DFT results

compound, case, method, remark, ²⁷Al isotropic hyperfine coupling constant [MHz], ²⁷Al dipolar hyperfine coupling b (A∥ = a_iso + 2b) [MHz]
Al1 N1, "point defect Mn_{Al}, charge -1, spin 5/2, about C3v symmetry, nucleus: Al with 4 N at 1.84 to 1.91 Å, 3.08 Å from the atom with the most spin, mean of 3 alike", DD-PBE0 on HSE06 geometries, the isotropic part lacks core polarization, 1.92, 0.59